Computed values

compound	symmetry	system	theory	remark	specific surface energy [J m⁻²]
TiNbSi4	Amm2	(010) surface, 7.0 Å film	RPBE	doubtful: it includes the strain energy of another functional's geometry	1.61
α-CdSO4(100) surface	-	9.9 Å slab	MACE-MPA-0 (machine-learned potential)	-	0.37
FePtNi$_{2}$(110) surface	Pmmm, No. 47	slab thickness = 6.2 Å	EAM (force field)	-	2.19
Al2PAs	R3m	(11-20) surface, 4.0 Å film	DFT-PBE	-	0.62